Calculated properties

At the r²SCAN, for one domain at 0 K level, orthorhombic ordered Sc₀.₅Al₀.₅N (Pna2₁, no. 33) shows an unsigned longitudinal piezoelectric modulus d in the c direction of 47.4 pC/N.
At the r2SCAN level, cubic V-W-Tc compound VWTc₂ (Fm3̄m, no. 225) shows a B_0 of 283 GPa.